Computed values

PBEsol+DMFT predicts that the (010) facet of LaOSe2V (#12) (film thickness 3.9 Å) has a calculated E_gap of 0.0 eV.
PBEsol predicts that substitutional As on the N site in AlN2Sc3 (#194) (1 of 16 replaced) has a density of states N(E) averaged over approximately EF ± 0.4 eV of 0.392 states/eV per atom.